Compound	Space group	Theory	Theoretical E_gap [eV]
rhombohedral Ta₄NbC₅	R-3m, No. 166	AM05	0.00